Computed values

- hexagonal lanthana (P-3m1), strontium-silicon pair (Sr<sub>La</sub>–Si<sub>La</sub>), charge +1, spin 1/2, about C1 symmetry, nucleus: Sr with 6 O at 2.40 to 2.78 Å, part of the defect, 5.51 Å from the atom with the most spin: PBEsol on HSE06 geometries (remark: a lower, rearranged state exists) C<sub>Q</sub>(⁸⁷Sr) 78.8 MHz, atomic spin population (Voronoi partitioning) 0.000 electrons
- antiferrodistortive STO, osmium incorporated on the titanium sublattice (Os<sub>Ti</sub>), charge +2, spin 1, about C1 symmetry, nucleus: Sr with 12 O at 2.66 to 2.88 Å, 3.42 Å from the atom with the most spin, mean of 2 alike: r2SCAN on HSE06 geometries (remark: some of the distortion may be the host's own) C<sub>Q</sub>(⁸⁷Sr) 9.79 MHz, atomic spin population (Voronoi partitioning) 0.002 electrons